Task: estimate the RPBE result for oxygen interstitial at the coincident-site interface joining RuAl(110) to the Si-terminated 3C-SiC(111) face (one solute atom per 1.64 nm², matched at 13:20 surface cells, rotated by 16.1°, SiC strained by 0.8% and -1.3%) (remark: not checked against measurements; an idealized interface, with no sites tried inside the SiC).
Answer: E_seg,min (bulk interstitial reference in RuAl, negative = bound) -2.49 eV

Q: What does GGA-PBEsol give for interstitial B at the metastable form of the coincidence interface of RuAl(110) with O-terminated α-quartz SiO2(0001) (one solute atom per 1.26 nm², matched at 10:6 surface cells, rotated by 0°, SiO2 strained by 1.1% and -1%) (remark: not checked against measurements; an idealized interface, with no sites tried inside the SiO2; the partner has distorted; the clean interface may be only metastable; the interface was relaxed in a higher electronic state)?
A: The E_seg,min (bulk interstitial reference in RuAl, negative = bound) is -1.63 eV.

Task: estimate the r²SCAN result for N in an interstitial site of the Σ3 (112)[1-10] symmetrical tilt boundary in CsCl-structured RuAl (most stable interstitial site, one solute atom per 0.87 nm²) (remark: not checked against measurements; the host has moments that may be an artifact).
Answer: E_segr vs interstitial solute in bulk RuAl (<0 = bound) -1.01 eV

Task: estimate the r²SCAN result for interstitial carbon at the coincidence boundary between RuAl(110) and the Ta-terminated (0001) surface of WC-type TaN (most stable interstitial site, one solute atom per 1.51 nm², matched at 6:10 surface cells, rotated by 24.7°, TaN strained by 1.6% and -0.5%) (remark: not checked against measurements; an idealized interface, with no sites tried inside the TaN).
Answer: E_segr vs interstitial solute in bulk RuAl (<0 = bound) -1.26 eV